Computed values

| Crystal | Symmetry | System | Theory | Remark | Result |
|---|---|---|---|---|---|
| isolated system of one neutral oxygen atom and one neutral osmium atom | - | lowest electronic state found, unrestricted calculation | scalar-relativistic Hartree-Fock | unlike r2SCAN's | net number of unpaired spins (0.7 Å apart) 2; net number of unpaired spins (1.5 Å apart) 4 |
| gaseous Cr(OH) | - | name: hydroxochromium | ωB97M-V//ωB97X-D3(BJ) | not checked against measurements | vertical ionization energy 7.59 eV; adiabatic ionization energy 7.49 eV; vertical electron affinity 0.72 eV; adiabatic electron affinity 0.75 eV; anion vertical detachment energy 0.78 eV |
| La₂MgNi₂ | P4/mbm | DFT-r2SCAN optimised crystal structure | r2SCAN + Boltzmann transport with a constant mean free path | this method missed its lab check | ordinary weak-field Hall coefficient at 295 K (negative if electron-like) (field along a) -1.24 ×10⁻¹⁰ m³/C; ordinary weak-field Hall coefficient at 295 K (negative if electron-like) (field along c) -1.43 ×10⁻¹⁰ m³/C; ordinary weak-field Hall coefficient at 295 K (negative if electron-like) (averaged over directions) -1.31 ×10⁻¹⁰ m³/C |
| isolated system of one neutral chromium atom and one neutral iodine atom | - | most stable electronic state found, E = 0 for the dissociated atoms | scalar-relativistic Hartree-Fock | not checked against measurements | interaction energy (0.7 Å apart) 653.3 eV; interaction energy (0.8 Å apart) 414.7 eV; interaction energy (0.9 Å apart) 274.1 eV; interaction energy (1 Å apart) 182.5 eV; interaction energy (1.1 Å apart) 121.6 eV; interaction energy (1.2 Å apart) 80.70 eV |